DFT results

Ni₃K₂Cs₂F₁₀ in I4/mmm by r2SCAN+rVV10 -> compression modulus 64 GPa
GaAc₂LaN₃ in P2₁ by r²SCAN -> compression modulus 98 GPa
In₂Sc₂Bi₂S₉ in P2₁/m by r2SCAN+rVV10 -> compression modulus 38 GPa
Ir₂Sc₆O in P2₁/c by r²SCAN -> compression modulus 96 GPa
Al₃Pt₆Ge₂Si in P2₁ by PBEsol -> compression modulus 170 GPa
GeOsSe in Pca2₁ by r2SCAN+rVV10 -> compression modulus 152 GPa
TaSc₄C₄ in C2/m by r²SCAN -> compression modulus 149 GPa
NbMo6S8 in P1 by PBEsol -> compression modulus 81 GPa